Calculated properties

Ga2AlSbAs2 (100) [I-4m2], 6.2-Å-thick slab; optB88-vdW; E_vac − E_VBM 4.92 eV
TaMoSe4 [Cm], sheet, layer number N = 1; r²SCAN+D3(BJ); ⟨dNN⟩ 2.553 Å; thickness d from the bottommost to the topmost atom 3.338 Å; lattice parameter a 3.393 Å; lattice constant b 5.885 Å